{"formula": "amorphous SiOCN network in which 11% of the atoms are hydrogen (simulation cell Si40O40N18C10H14)", "case": "reaction Si-C + HCl → Si-Cl + H-C of one molecule with one Si-C bond, at one 1.98 Å bond picked for a low transition state, with the attacked Si bonded to 3 O and 1 C, and the leaving C to 2 H and 2 Si at angles of 101°, 102° and 140° to the bond", "xc": "r2SCAN on r2SCAN+rVV10 geometries", "remark": "barely checked against measurements; the glass is a bond-switching model; probably about 0.2 eV too low, to judge by coupled cluster on molecules; includes a lasting rearrangement of the glass; a higher saddle may lie on the way", "transition-state energy (relative to the free gas and the empty glass) [eV]": 0.98}
{"formula": "hydroxylated m-HfO2(-111) (2.3 terminal + 2.3 bridging OH nm⁻²) after 4.6 nm⁻² OH → Cl exchanges", "case": "one impact of a neutral 25 eV Ar atom, incident along the normal, on a line that passes 0.71 Å from Cl 1.5 Å above the top and 0.86 Å from Hf 0.8 Å below the top, slab at 0 K", "xc": "r2SCAN molecular dynamics", "remark": "one trajectory, not a mean", "greatest depth of the Ar (below the host's highest atom, negative above it) [Å]": -1.47, "closest approach of the projectile to any Cl atom [Å]": 1.71, "closest approach of the projectile to any Hf atom [Å]": 2.54, "closest approach of the projectile to any O atom [Å]": 2.19, "greatest recoil energy of any of the slab's O atoms [eV]": 1.18, "greatest recoil energy of any of the slab's Hf atoms [eV]": 4.33}
{"formula": "a-Ga-Zn-O (cation ratio Ga:Zn = 1:2)", "case": "Zn atom (bonded to 5 O; 3.61 Å from the defect) at an O vacancy holding one H (charge +1; as H on metal; the missing O was bonded to 1 Ga and 2 Zn; nearest metals Ga at 1.7 Å, Zn at 1.9 Å, Zn at 3.3 Å, Zn at 3.3 Å and Ga at 3.3 Å)", "xc": "r²SCAN", "remark": "not checked against measurements; a learned potential made the glass; without the cell's charged background, about 0.2 eV higher per unit of positive charge; with the core hole its sign may differ", "initial-state Zn 1s binding-energy shift (relative to its element's mean in the defect-free film) [eV]": -0.13, "initial-state Zn 1s binding-energy shift (relative to the same atom without the defect) [eV]": 0.00}
{"formula": "amorphous InGaZnO4 with 6.9 OH per nm²", "case": "band of the Si-N stretch of NH bonded to C and Si (mixed with the rock of SiH2 bonded to N and O; one mode per cell) at the reacting site before the step O-SiH2(NHtBu)* + H2O → O-SiH2(OH)* + tBuNH2 (earlier: SiH2(NHtBu)2 binds at O-H and loses NHtBu as tBuNH2), 1.2 nm² cell", "xc": "r2SCAN+rVV10", "remark": "one small patch, and a learned potential made the glass", "mean length of the stretching bonds [Å]": 1.742, "Cartesian force constant between the bond's two atoms (along the bond) [eV/Å²]": 18.2, "share of the named motion in the band [%]": 20}
{"formula": "amorphous In-Ga-Zn oxide (In:Ga:Zn = 1:3:6)", "case": "Zn atom (bonded to 4 O; 3.64 Å from the defect) at an O vacancy (charge +2; the missing O was bonded to 1 Ga and 3 Zn; nearest metals Zn at 1.7 Å, Ga at 2.3 Å, Ga at 2.6 Å, Zn at 2.8 Å and Zn at 2.8 Å)", "xc": "r²SCAN", "remark": "not checked against measurements; a learned potential made the glass; includes a lasting rearrangement of the glass; without the cell's charged background, about 0.2 eV higher per unit of positive charge; with the core hole its sign may differ", "initial-state Zn 1s binding-energy shift (relative to its element's mean in the defect-free film) [eV]": 0.21, "initial-state Zn 1s binding-energy shift (relative to the same atom without the defect) [eV]": -0.22}
{"formula": "α-cristobalite SiO2(101) with 4.9 single silanols per nm²", "case": "reaction O-InMe2* + H2Se → O-InMe(SeH)* + CH4 (co-reactant's ligand exchange; following O-H* + InMe3 → O-InMe2* + CH4; the grafted In is bonded to one O and one OH of the surface), 1.63 nm² cell", "xc": "rev-vdW-DF2//r2SCAN+rVV10", "remark": "r2SCAN+rVV10 missed its lab check on barriers", "activation barrier (from the adsorbed state) [eV]": 0.77, "transition-state energy (relative to the separated reactants) [eV]": 0.35, "reverse barrier (from the adsorbed products) [eV]": 1.79}
{"formula": "vanadium on W's site in free-standing monolayer WSi2N4", "xc": "r2SCAN+rVV10", "remark": "such values missed their lab check", "transition level above valence band (0/-1) [eV]": 0.52, "transition level below conduction band (0/-1) [eV]": 1.72, "transition level relative to the vacuum level (0/-1) [eV]": -4.70}
{"formula": "4H-silicon carbide", "sg": "#186", "case": "complex of B on the C site and As on the Si site, 4H polytype, charge +1, spin 1/2, on the quasi-cubic site of C and the quasi-cubic site of Si, about C1 symmetry, nucleus: C with 4 Si at 1.89 to 1.91 Å, 3.07 Å from the atom with the most spin, mean of 2 alike", "xc": "HSE", "remark": "probably depends on the cell's size", "principal ¹³C hyperfine value (smallest in size) [MHz]": 2.68, "principal ¹³C hyperfine value (middle in size) [MHz]": 2.81, "principal ¹³C hyperfine value (largest in size) [MHz]": 36.4, "core-polarization part of the isotropic ¹³C hyperfine coupling [MHz]": -12.7}